formula & method & remark & result \\
\hline
Fm-3m Al(110) on Fm-3m Co2MnGa(110) & r²SCAN+rVV10 & - & work of separation 3.58 J/m²; shortest distance across 2.37 Å; contact potential -0.547 eV \\
BaSnO₃/Ba₀.₅Sr₀.₅HfO₃ heterojunction grown on LaInO₃(001) & a dielectric-dependent hybrid + spin-orbit coupling & this method failed a lab check: barrier for electrons & electron barrier from the first layer into the second 3.03 eV \\
K(110) (Im-3m) on a Ti(10-11) (P6₃/mmc) substrate & r²SCAN+rVV10 & - & work of separation 1.03 J/m²; shortest distance across 3.34 Å; contact potential -1.59 eV \\
film of GaPb on amorphous ZrO₂ & r2SCAN meta-GGA & a learned potential made the glass & work function of the parted electrode 3.93 eV; unrelaxed work of separation 0.394 J/m² \\